Computed values

MgCr5Se8 in F-43m / LDA / formation energy -0.42 eV per atom